Simulation summary

| Formula | Symmetry | Case | Method | Remark | Result |
|---|---|---|---|---|---|
| M-phase (P21/c) Hf0.5Zr0.5O2 (011) film with 8 layers of metal ions and vacuum on both sides | - | alternating Hf/Zr layers, coverage of 1 H2O per 38 Å² surface cell on each side | LDA on r²SCAN+rVV10 geometries | the same calculation in r2SCAN+rVV10 missed its lab check | surface energy per unit area (mean of both faces, relative to the crystal and free H2O at 0 K) 0.75 J/m²; reaction energy per H2O taken up by the bare film (negative if exothermic) -2.367 eV |
| Σ29 (520)[001] symmetric tilt grain boundary in diamond-cubic Si | - | - | HSE06 | not checked against measurements | grain boundary energy per unit area 0.529 J/m² |
| reaction Ru(acac)* → Ru* + acac* on Al-terminated RuAl(100) | - | acac: acetylacetonate | harmonic transition-state theory on optB88-vdW//rev-vdW-DF2 | the same calculation in rev-vdW-DF2 missed its lab check on barriers; no saddle, and the path may rise further | log10 of the forward rate constant in s⁻¹ at 200 °C 9.4; log10 of the forward rate constant in s⁻¹ at 300 °C 10.0; log10 of the forward rate constant in s⁻¹ at 400 °C 10.4 |
| reaction RhCl(PF3)2(g) + O2(g) → Rh(s) + 2 POF3(g) + 1/2 Cl2(g) | - | - | r²SCAN+rVV10//rev-vdW-DF2 | this method missed its lab check, putting depositions too far uphill | E_elec(products) − E_elec(reactants) -4.94 eV; reaction free energy ΔG(T = 200 °C, p_i = 1 bar for each gas) -5.03 eV; reaction free energy ΔG(T = 300 °C, p_i = 1 bar for each gas) -5.05 eV; reaction free energy ΔG(T = 400 °C, p_i = 1 bar for each gas) -5.06 eV |
| an isolated pair of neutral In and Au atoms | - | lowest electronic state found, spin-unrestricted | scalar-relativistic r²SCAN | spin-contaminated, so the true ground state's may differ | number of spin-up minus spin-down electrons with the atoms 0.6 Å apart 0.00 |
| aqueous-phase oxidation of the Ge-H bond in the Ge(GeH3)F2-H cluster model of Ge by the HO2⁻ anion | - | 3 addl. explicit H2O, 1 M etchant, alt. path (not lowest found), stepwise oxidation | r²SCAN-D4/SMD//B3LYP-D4 | this method missed its lab check; ωB97M-V's barriers for Ge and SiGe are far above those from measured etch rates | effective activation Gibbs energy at 25 °C (maximum rise above the lowest preceding minimum, reactants included) 66.4 kJ/mol |
| the gas-phase ion-pair formation e⁻ + RhCp(CO)(OH2) → Rh(CO)(OH2)⁺ + Cp⁻ + e⁻ | - | - | PBE0-D3(BJ)//ωB97X-D3(BJ) | not checked against measurements; a ground state's spin is unsure | thermochemical threshold at 0 K 8.08 eV |
| neutral Rh atom interacting with a neutral Tl atom in vacuum | - | unrestricted formalism, lowest electronic state obtained | scalar-relativistic r²SCAN | - | mean-square total spin ⟨S²⟩ at a distance of 0.4 Å 2.01; mean-square total spin ⟨S²⟩ at a distance of 0.45 Å 2.00; mean-square total spin ⟨S²⟩ at a distance of 0.5 Å 1.00; mean-square total spin ⟨S²⟩ at a distance of 0.6 Å 0.00; mean-square total spin ⟨S²⟩ at a distance of 0.7 Å 0.00; mean-square total spin ⟨S²⟩ at a distance of 0.8 Å 0.00 |
| gold (Au) | - | substitutional cobalt impurity (CoAu) | r2SCAN | the same calculation in PBEsol missed its lab check | elastic dipole P, with P_ij = P δ_ij (positive for expansion of the host) -4.1 eV |
| EtOH adsorbed on AlN(0001), with NH2 on three in four of the top Al atoms and NH3 on the rest | - | molecularly adsorbed at 1.00 per nm² | HSE06-D3//r²SCAN+rVV10 | not checked against measurements; the slab has an unscreened polarization field | adsorption energy, negative when adsorption is favourable -0.46 eV |
| In_Co defect 0.7 Å beneath the Si-terminated (111) surface of CoSi2 | - | optimized geometry has In off its nominal site | BEEF-vdW on rescaled rev-vdW-DF2 geometries | the same calculation in rev-vdW-DF2 missed its lab check on pure metals; the thin clean slab is slightly more stable with its upper planes slid; reference state: metastable, as a structure with a displaced host atom lies lower | E_seg (vs. equivalent site 3.8 Å deep, negative when this site is preferred) -2.89 eV |
| monoclinic hafnia | P21/c | fluorine-aluminum pair (F_{i}–Al_{Hf}), charge -1, spin 1/2, about C1 symmetry, nucleus: O with 1 O at 2.07 Å and 3 Hf at 2.08 to 2.16 Å, 2.07 Å from the atom with the most spin | HSE06 | this charge is never the stable one | p contribution to the site's PAW-sphere spin magnetisation 0.309 electrons |